Calculated properties

Ru2Al3 [I4/mmm], Ni on Al's site, the 4e Al site | RPBE (remark: it's magnetic in only some functionals) | local magnetic moment of the Ni defect atom along the cell's: 0.00 μB
wurtzite Al0.67Sc0.33N(0001) thin-film capacitor with its top and bottom Al(111) electrodes shorted together, 8 cation planes thick, ordered alloy with zigzag chains of the rarer cation, fcc Al strained to fit the film, abrupt single-domain model, with 1/3 F added for each outermost cation at its top interface, polarized away from the top interface | r²SCAN+rVV10 (remark: not checked against measurements; an electrode reconstructed) | out-of-plane zero-field polarization of the structure in the film's middle (counted from the layered hexagonal structure): 101.8 μC/cm² | electric displacement field in the film's middle: 99.8 μC/cm² | out-of-plane strain in the film's middle (relative to the bulk at the same in-plane lattice): -0.4 %
quartz (SiO2) [P3_221], nitrogen interstitial, net spin 0 μB at charge +1 and 1 μB at charge 0 | DD-r²SCAN (remark: a lower electronic state was found; such barriers missed their lab check, and real ones can be far lower) | classical capture barrier from the configuration-coordinate curves (hole capture at charge 0): 0.62 eV | Marcus capture barrier (hole capture at charge 0): 0.55 eV
a-InGaZnO4 at a low density of 5.53 g/cm³, O atom (bonded to 2 In, 1 Ga and 1 Zn at 1.84 to 2.38 Å), defect-free, quenched sample 7 | LAK on r²SCAN geometries (remark: such values missed their lab check; a learned potential made the glass) | quadrupole coupling C_Q of ¹⁷O: -2.51 MHz